Crystal, Space group, Case, Theory, Remark, Result
"hydroxylated monoclinic HfO2(001), with 7.6 bridging OH per nm², then modified (added HF: 0.9 per nm²)", -, "recoil ejection of F from the surface, F knocked outward at 0° to the surface normal, starting 0.08 Å below the highest atom, 1 F-Hf bond to the substrate, 1.06 nm² supercell at 0 K", r²SCAN molecular dynamics, not checked against measurements, outward E_kin of F after escape (estimate for 8.872 eV recoil) 0.61 eV; outward E_kin of F after escape (estimate for 10.35 eV recoil) 2.09 eV
monoclinic Ga₂O₃, -, "P(O) center, O site, CN = 3 (Ga), d_avg = 1.91 Å, M = 1 μB (q = 0), 0 μB (q = -1)", hybrid DFT (HSE06), one charge is never the lowest (negative U); the host also self-traps holes; such values missed their lab check, emission FWHM at 0 K for hole capture in charge state -1 0.48 eV
unpassivated Ta(110) surface, -, "reaction AlMe3 → AlMe2* + Me* (dissociative adsorption), 1.23 nm² simulation cell", RPBE//r²SCAN+rVV10, r2SCAN+rVV10 missed its lab check on barriers; a barrierless path may exist; a lower path may exist, forward reaction barrier from the adsorbed state 0.29 eV; transition-state energy relative to the separated reactants -0.49 eV; reverse barrier 0.84 eV
clean AlN(101̄0), -, "Cl atom (in Cl3Ti; bonded to Ti, and to Al of the surface; Cl-Ti 2.49 Å, Cl-surface Al 2.27 Å) of the adsorbed product of the step TiCl4 → TiCl3* + Cl*, 1.08 nm⁻² coverage", PBEsol ΔSCF on r²SCAN+rVV10 geometries, "its lab check passed, but had no case like this; the product may have lower forms", "Cl 2p3/2 BE (vs. E_vac of the adsorbate-free surface, one-point calibration to experiment) 204.91 eV"
isolated Sn adatom at the B-type step (triangular microfacet) on Rh(111), -, -, transition-state theory on r²SCAN+rVV10 with PBEsol's prefactor, this method missed its lab check on barriers; the slab's magnetism may be an artefact, rate constant k(25 °C) per path for hops along the step's lower edge 52000 s⁻¹; rate constant k(100 °C) per path for hops along the step's lower edge 1.7e+06 s⁻¹; rate constant k(250 °C) per path for hops along the step's lower edge 8.7e+07 s⁻¹; rate constant k(400 °C) per path for hops along the step's lower edge 7.8e+08 s⁻¹
α-cristobalite SiO₂(101) slab bearing 4.9 single silanols (≡Si-OH) per square nanometer of surface, -, "band of the Si-O stretch of O bonded to La and Si (the lower in wavenumber of 2 such; one mode per cell) at the reacting site after the step La-O-H* + Hf(NMe2)4 → La-O-Hf(NMe2)3* + HNMe2 (earlier: LaCp3 binds at O-H and loses Cp as CpH, then H2O replaces the grafted group's Cp with OH, releasing CpH (twice)), slab model with a cell area of 1.6 nm²", rev-vdW-DF2, "such values missed their lab check in r2SCAN+rVV10; other bonds also changed, which the equation doesn't show; the product may have lower forms", harmonic vibrational wavenumber ν̃ 962 cm⁻¹
non-crystalline InGaZnO₄, -, metal with a share of the trapped electrons at interstitial H (charge -1; with two electrons trapped on metals), LAK ΔSCF on r²SCAN geometries, "not checked against measurements; a learned potential made the glass; without the cell's charged background, about 0.2 eV higher per unit of positive charge; some sites may ionize in a larger cell; some sites aren't minima in HSE06; most sites include a lasting rearrangement of the glass; most sites are probably less stable than at charge +1", "Zn 2p XPS binding-energy shift from the element's average in the defect-free film (mean over 24 Zn-occupied sites) -0.15 eV; minimum Zn 2p core-level shift (CLS) across 24 Zn sites, referenced to the mean Zn binding energy in the defect-free film -0.95 eV; Zn 2p core-level binding energy shift relative to the Zn average in the defect-free film (maximum over 24 sites where the atom is Zn) 0.35 eV; mean Zn 2p core-level binding-energy shift over the 20 sites bonded to 3 O (relative to the Zn mean in the defect-free film) -0.19 eV"
"bare Si(111), with adatoms and rest atoms (2×2)", -, "C atom (in C2H4O2; bonded to 2 O and C, and to Si of the surface) of reacted acetic acid (inserted into a surface Si-Si bond), 0.65 nm⁻² coverage", r²SCAN ΔSCF on r²SCAN+rVV10 geometries, the real surface's full reconstruction is left out; other products may be lower, "C 1s BE (vs. E_vac of the adsorbate-free surface, one-point calibration to experiment) 291.70 eV"
β-Si₃N₄, P6₃/m, "Taᵢ center, N↑ − N↓ equivalent to 2 μB at q = +1 and 1 μB at q = 0", DFT (r2SCAN), "such barriers missed their lab check, and real ones can be far lower", "classical e⁻ capture barrier (CCD curve crossing, q_initial = +1) 0.99 eV; Marcus-theory energy barrier to electron capture, initial charge +1 0.71 eV; Eb (Marcus), hole capture, q = 0 2.30 eV"
amorphous In-Zn mixed oxide with a molar In-to-Zn ratio of 5:1, -, "O atom (bonded to 4 In; 3.76 Å from the defect) at interstitial H (charge +1; as a hydroxyl; nearest metals Zn at 2.5 Å, In at 2.6 Å, In at 2.7 Å, In at 2.9 Å and In at 3.1 Å)", DFT (r2SCAN), "not checked against measurements; a learned potential made the glass; without the cell's charged background, about 0.2 eV higher per unit of positive charge; with the core hole its sign may differ", initial-state O 1s core-level binding energy shift relative to the O average in the defect-free film 0.27 eV; initial-state O 1s core-level binding energy shift relative to the same atom in the defect-free structure -0.05 eV
clean TiN(100), -, "surface Ti atom (bonded to 5 N, and to C of the adsorbate; 0.1 Å below the adsorbate-free surface's top heavy atom; one of 2 alike) beside intact adsorbed BMe3, 0.86 nm⁻² coverage", r²SCAN ΔSCF on r²SCAN+rVV10 geometries, "its lab check passed, but had no case like this", Ti 2p3/2 core-level shift with respect to the substrate line 0.06 eV; initial-state part of BE(Ti 2p3/2) − BE(substrate Ti 2p3/2) 0.16 eV; final-state contribution to the Ti 2p3/2 core-level shift relative to the substrate peak -0.10 eV
"amorphous mixed oxide of indium, gallium and zinc in the atomic proportions 1:2:1", -, "O atom (of a hydroxyl; neighbours In at 2.17 Å (which has 5 O), In at 2.26 Å (6 O), Zn at 2.26 Å (5 O); H at 0.971 Å; 0.97 Å from the defect) at interstitial H (charge +1; as a hydroxyl; nearest metals In at 2.6 Å, Zn at 2.7 Å, In at 2.8 Å, Zn at 2.9 Å and In at 3.0 Å)", HSE06 ΔSCF on r²SCAN geometries, "a learned potential made the glass; without the cell's charged background, about 0.2 eV higher per unit of positive charge", O 1s core-level shift (CLS) from the mean O binding energy in the pristine film 1.59 eV
"amorphous mixed oxide of indium, gallium and zinc in the atomic proportions 3:2:1", -, "In atom (bonded to 5 O; to 6 O without the defect; 2.43 Å from the defect) at an O vacancy (charge 0; the missing O was bonded to 2 In, 1 Ga and 1 Zn; nearest metals In at 1.7 Å, Ga at 1.8 Å, Zn at 2.2 Å, In at 2.4 Å and In at 3.4 Å)", LAK on r²SCAN geometries, "such values missed their lab check, which had only other elements; a learned potential made the glass", quadrupole coupling constant C_Q of ¹¹⁵In -261 MHz
amorphous In-Zn mixed oxide with a molar In-to-Zn ratio of 1:5, -, "O atom (of a hydroxyl; neighbours Zn at 2.01 Å (which has 4 O), Zn at 2.14 Å (4 O), In at 2.49 Å (6 O); H at 0.976 Å; 0.98 Å from the defect) at interstitial H (charge +1; as a hydroxyl; nearest metals Zn at 2.4 Å, Zn at 2.4 Å, Zn at 2.6 Å, Zn at 2.6 Å and In at 2.7 Å)", LAK ΔSCF on r²SCAN geometries, "a learned potential made the glass; without the cell's charged background, about 0.2 eV higher per unit of positive charge", O 1s core-level shift (CLS) from the mean O binding energy in the pristine film 2.08 eV
bixbyite In2O3, Ia-3, "Mg on In's site next to N on O's site, charge +2, spin 1, on the In site with 6 O at a mean 2.19 Å, about C1 symmetry", r²SCAN on HSE06 geometries, -, total spin-up minus spin-down population of the In atoms 0.05 electrons; total spin-up minus spin-down population of the Mg atoms 0.01 electrons; total spin-up minus spin-down population of the N atoms 1.22 electrons; total spin-up minus spin-down population of the O atoms 0.73 electrons
Ru(101̄0) with 1.1×10¹⁴ Br/cm² on its terrace, -, "etch step *Ru + *Br → RuBr(g) (the Ru is an adatom, and takes Br from the terrace), in-plane supercell area: 0.92 nm2", transition-state theory on r²SCAN+rVV10, not checked against measurements; another form of the site takes a further ligand with no barrier; its electronic state is in doubt; r2SCAN+rVV10's magnetism here may be an artefact; the products lie above the transition state, log10 of the rate constant for crossing the barrier (in s⁻¹) at 25 °C 5.6; log10 of the rate constant for crossing the barrier (in s⁻¹) at 250 °C 8.6; log10 of the rate constant for crossing the barrier (in s⁻¹) at 600 °C 10.1
amorphous In-Ga mixed oxide with a molar In-to-Ga ratio of 3:1, -, "In atom (with a share of the trapped electrons; neighbours O at 2.18, 2.24, 2.29 and 2.33 Å; nearest metal In at 3.00 Å; 2.67 Å from the defect) at an O vacancy holding one H (charge -1; as H on metal; the missing O was bonded to 3 In and 1 Ga; nearest metals In at 2.1 Å, In at 2.2 Å, Ga at 2.5 Å, In at 2.7 Å and In at 3.6 Å)", HSE06 ΔSCF on r²SCAN geometries, "not checked against measurements; a learned potential made the glass; it may ionize in a larger cell; metals trap two of the electrons, and in HSE06 such forms are almost never as stable as charge +1; without the cell's charged background, about 0.2 eV higher per unit of positive charge", In 3d core-level shift (CLS) from the mean In binding energy in the pristine film -0.78 eV
adsorbate-free InP(111)A in its (2×2) phase, -, "reaction In(CH3)3(g) → In(CH3)2* + CH3* (dissociative adsorption; In(CH3)2 goes to the P atom and CH3 to the In atom) at two bonded surface atoms (bare In and bare P), 1.80 nm² simulation cell", HSE06-D3(BJ)//r²SCAN+rVV10, not checked against measurements, adsorption energy of the reactant before it reacts (negative values mean binding) -1.11 eV; ΔE_rxn from the separated reactants to the product -1.96 eV
"amorphous mixed oxide of indium, gallium and zinc in the atomic proportions 3:1:1", -, "O atom (bonded to 2 In and 2 Ga; 4.00 Å from the defect) at an O vacancy holding one H (charge -1; as H on metal; the missing O was bonded to 2 In and 2 Zn; nearest metals Zn at 1.7 Å, Zn at 1.9 Å, In at 2.4 Å, Zn at 2.5 Å and Ga at 3.2 Å)", HSE06 on r²SCAN geometries, "such values missed their lab check; a learned potential made the glass; it may ionize in a larger cell; metals trap two of the electrons, and in HSE06 such forms are almost never as stable as charge +1; includes a lasting rearrangement of the glass", ¹⁷O quadrupole coupling constant (C_Q) -2.00 MHz
the reaction Mo(C6H6)2* → Mo(cyclo[CCHCHCHCHCH])(C6H6)* + H* on Mo(321) precovered with 1.2 C6H6 per nm², -, 1.67 nm² cell, harmonic transition-state theory on RPBE//rev-vdW-DF2, "DFT didn't follow the whole path; may be too fast, as any rise to the separated fragments isn't counted", decadic logarithm of the reactive sticking coefficient at 300 °C in the absence of blocking by the layer 0.0
theta-Al₂O₃, -, "Ga(Al)–Hf(Al) center, charge 0, spin 1/2, on the Al site with 4 O at a mean 1.77 Å and the Al site with 6 O at a mean 1.93 Å, about C1 symmetry, nucleus: Al with 6 O at 1.79 to 2.01 Å, 3.06 Å from the atom with the most spin", DD-PBE0 on HSE06 geometries, this charge is never the stable one, e²qQ/h of ²⁷Al -7.03 MHz; Voronoi atomic spin population ρ 0.011 electrons
reaction Si(NH₂)₃(SiH₃) + H₂O₂ → Si(NH₂)₃(OSiH₃) + H₂O in aqueous solution, -, "1 molar in pure water, molecules treated as undissociated, explicit solvent omitted", ωB97M-V/C-PCM//B3LYP-D4, checked against only a few measurements, Gibbs free energy of reaction at 25 °C -548.9 kJ/mol
GaN, -, "Fe(Ga)–Mg(Ga) center, charge 0, Cs symmetry, local vibrational mode: the 3rd highest of 3, in a phonon gap", HSE06 at r²SCAN's lattice, "its lab check passed, but had no case like this", ω_harm 362 cm⁻¹
NbP, I4₁md, "freestanding 1.09 nm thick membrane with (112) surface orientation, made, thickness: 10 atomic layers, non-equivalent faces, top termination: Nb, top-side adsorbate: F (ordered, 3.4 atoms/nm²), T = 300 K, J ∥ [111̄]", RPBE on rescaled r²SCAN geometries, not checked against measurements; functionals differ widely on its moments, "width-normalized ballistic conductance 2.41 G₀/nm; Sharvin conductance per unit cross section GSh/A 0.169 ×10¹⁵ S/m²; Sharvin conductance per unit area relative to the bulk value 4.60; conductivity ratio σ/σ_bulk assuming equal, constant relaxation times 2.55; majority-spin fraction of the ballistic conductance 55 %; ballistic conductance normalized to the clean-film value in the same crystallographic direction 1.05"